Calculated properties

Compound	Case	Theory	Remark	Result
the aqueous conversion of [AsO(C2H3O2)2(OH)2]⁻ (trigonal bipyramidal, singlet, ligand bound by 2 carboxyl O) to [AsO2(C2H3O2)2]⁻ (tetrahedral, singlet, ligand bound by 2 carboxyl O)	balanced by liquid water; ligand, in any protonation state: acetate	LC-ωPBE-D3(BJ)/SMD//B3LYP-D4 with no outer waters	not checked against measurements	ΔG⦵ at 25 °C 11.5 kJ mol⁻¹
Nb diffusion along the Cu(111)/β-Si3N4(0001) coincidence interface	lattices matched 9:1 by surface cells, in-plane rotation 0°, Si3N4 lattice strained to fit by -0.3% and -0.3%	DFT-PBEsol	the same calculation in r2SCAN missed its lab check; an idealized interface	activation enthalpy of diffusion in the [-101] direction, including any defect formation enthalpy 1.82 eV; activation enthalpy of diffusion in the [1-21] direction, including any defect formation enthalpy 1.82 eV
the gas-phase protolysis Nb(OH)2Cl3 + H2O → Nb(OH)3Cl2 + HCl	-	ωB97M-V//ωB97X-D3(BJ)	-	Eckart-barrier tunneling enhancement factor at the highest saddle point at 100 °C 1.1; Eckart-barrier tunneling enhancement factor at the highest saddle point at 200 °C 1.1; Eckart-barrier tunneling enhancement factor at the highest saddle point at 300 °C 1.1; Eckart-barrier tunneling enhancement factor at the highest saddle point at 400 °C 1
amorphous In-Sn-Zn oxide (In:Sn:Zn = 1:1:1)	-	DFT (r2SCAN)	a learned potential made the glass	mean In-O bond distance 2.192 Å; mean Sn-O bond distance 2.079 Å; mean Zn-O bond distance 2.036 Å
SiH3CH3 adsorbed on Ru/Si-terminated CsCl-type RuSi(110) precovered with 8.2 CH3 per nm²	in-plane cell area 0.97 nm²	rev-vdW-DF2	a rough estimate, and no saddle; the path's top lies elsewhere	E_barrier for adlayer penetration, from the gas phase 0.45 eV
a-In–Ga–Zn–O with cation ratio In:Ga:Zn = 1:3:2	In atom (bonded to 5 O; 3.13 Å from the defect) at an O vacancy (charge 0; the missing O was bonded to 2 In and 2 Zn; nearest metals Zn at 1.4 Å, In at 1.8 Å, Zn at 2.3 Å, In at 3.1 Å and Zn at 3.2 Å)	HSE06 on r2SCAN geometries	such values missed their lab check, which had only other elements; a learned potential made the glass; the sign means little, as η is near 1	¹¹⁵In quadrupolar coupling constant C_Q 245 MHz
SiCl2I(ads) → SiCl2(ads) + I(ads) on HfSi(210) (Si termination, b < c < a setting)	-	r2SCAN+rVV10//rev-vdW-DF2	not checked against measurements	reaction energy with each species adsorbed separately -0.19 eV
AlAs (F-43m) with Ge on 6.25% of the Al sites (1.4×10²¹ cm⁻³)	periodic array of neutral dopants, at the undoped r2SCAN lattice, no spin-orbit coupling	DFT (r2SCAN)	not checked against measurements; its carriers are neither clearly free nor bound	CBM weight on Ge 7.1 %; energy of the minority-spin conduction band edge relative to the majority-spin edge 0.028 eV
an N dangling bond (backed by two Ga and one Al) with Se in place of the N near the interface of Si3N4 on the polar faces of Al0.25Ga0.75N	1.1 Å into the Al0.25Ga0.75N from interface 2, the N face, (000-1), of Al0.25Ga0.75N against Si3N4	hybrid DFT (HSE06)	one site in one model	net spin magnetic moment in charge state 0 0.00 Bohr magnetons; Se–Ga bond length, the shortest bond of the Se atom, in charge state 0 2.339 Å; net atomic charge on the Se atom from IAO population analysis, charge state 0 -0.12 e
gaseous Pt(NH2)(acac)	name: (acetylacetonato)(amido)platinum	binary-encounter-Bethe (BEB) theory on G0W0 levels//ωB97X-D3(BJ)	not checked against measurements	Maxwellian-averaged ionization rate coefficient at an electron temperature of 2 eV 1.3e-15 m³/s; Maxwellian-averaged ionization rate coefficient at an electron temperature of 3 eV 7.9e-15 m³/s; Maxwellian-averaged ionization rate coefficient at an electron temperature of 5 eV 4.3e-14 m³/s; Maxwellian-averaged ionization rate coefficient at an electron temperature of 10 eV 2e-13 m³/s
Mo(110), with half a layer of O in threefold hollows (2×1)	Cl atom (in Cl4W; bonded to W; one of 2 alike) of reacted WCl5 (split into Cl4W (on Mo and O) and Cl (on Mo)), coverage 0.89 per nm²	RPBE ΔSCF on r2SCAN+rVV10 geometries	not checked against measurements; other products may be lower	Cl 2p3/2 BE shift (after adding the work function of the surface without adsorbates, reference: Cl attached to H in HCl vapor) -4.33 eV
amorphous In-Ga-Zn oxide (In:Ga:Zn = 1:4:1)	O atom (neighbours Ga at 1.81 Å (which has 4 O), Zn at 1.92 Å (4 O), Zn at 1.97 Å (4 O); 2.63 Å from the defect) at an O vacancy (charge +2; the missing O was bonded to 2 Ga and 2 Zn; nearest metals Ga at 2.0 Å, Zn at 2.4 Å, Ga at 2.8 Å, Zn at 2.9 Å and Zn at 3.3 Å)	r2SCAN with a full core hole	such values missed their lab check; a learned potential made the glass	O K-edge NEXAFS onset shift referenced to the same atom without the defect -0.03 eV; centre-of-gravity shift of the O K-edge absorption spectrum with respect to the same atom in the defect-free cell -0.05 eV